Q: What does PET-OMAD-S (machine-learned potential) give for Al₂PAs (Cm, monoclinic)?
A: The volume is 21.6 Å³ per atom.

Task: estimate the DFT-r2SCAN result for a two-dimensional structure of Bi₂S₃.
Answer: electron affinity 5.26 eV

Task: estimate the PET-OMAD-S (machine-learned potential) result for CdZn₃S₄ (P3m1, trigonal) (biaxially strained by -1% in the (0001) plane).
Answer: volume 20.2 Å³ per atom

Task: estimate the DFT (LDA) result for Cs₂SnI₆ double perovskite (remark: doubtful).
Answer: shear modulus (Hill average) 5.19 GPa, Young's modulus (Hill average) 14.13 GPa, elastic constant C11 18.98 GPa, elastic constant C12 16.02 GPa, elastic constant C44 11.17 GPa and Poisson's ratio (Hill average) 0.361